DFT results

Crystal, System, Functional, Remark, Result
α-cristobalite SiO2(101) with 4.9 single silanols per nm², "reaction O-HfCl3* + HCOOH → O-HfCl2(O2CH)* + HCl (co-reactant's ligand exchange; following O-H* + HfCl4 → O-HfCl3* + HCl; the grafted Hf is bonded to one O and one OH of the surface), 1.63 nm² cell", r2SCAN+rVV10, not checked against measurements, "E_ads of the unreacted molecule (negative = bound) -1.11 eV; reaction energy from separated reactants to separated products 0.06 eV; reaction energy at the most stable site found, from separated reactants to separated products -0.17 eV; energy of reaction from isolated reactants to adsorbed products, before any product desorbs -0.18 eV; E_des of the gaseous product 0.24 eV"
otherwise H-covered Si(001)-2×1 with rebonded SB steps, "reaction SiHCl3(g) → SiHCl2* + Cl* (dissociative adsorption) at the two atoms of the upper terrace's last dimer (bare Si and bare Si), 4.73 nm² cell", RPBE//r2SCAN+rVV10, not checked against measurements; a bare dimer is flat rather than buckled in some state, E_ads of the unreacted molecule (negative = bound) 0.26 eV; ΔE_rxn from the separated reactants to the product -1.68 eV